DFT results

formula & case & theory & remark & result \\
\hline
a 5-atom Rh cluster on α-cristobalite SiO2(101) with 2.4 OSiMe3 and 2.4 OH per nm² & lowest form found, unreacted with the surface & rev-vdW-DF2 & the same calculation in r2SCAN+rVV10 missed its lab check; may include a change of the surface itself; an atom lies within the surface; rests on an intact structure that is metastable against reacting with the surface & energy per atom relative to the bulk metal 2.69 eV; binding energy per atom against free atoms (positive if bound) 3.43 eV; energy to split into adsorbed clusters of 3 and 2 atoms 3.38 eV \\
a 6-atom Mo cluster on Si(111), with one CH3 on each top Si atom & lowest form found, unreacted with the surface & rev-vdW-DF2 & the same calculation in r2SCAN+rVV10 missed its lab check; rests on an intact structure that is metastable against reacting with the surface & energy per atom relative to the bulk metal 3.02 eV; binding energy per atom against free atoms (positive if bound) 3.74 eV; energy to split into adsorbed clusters of 4 and 2 atoms 5.36 eV; energy to split into adsorbed clusters of 3 and 3 atoms 7.17 eV \\
Ta_3 cluster on the bare TiN(111) surface with Ti as the outermost layer & lowest form found, unreacted with the surface & RPBE & the same calculation in r2SCAN+rVV10 missed its lab check; the slab's magnetism may be an artefact & energy per atom relative to the bulk metal 1.09 eV; binding energy per atom against free atoms (positive if bound) 6.39 eV \\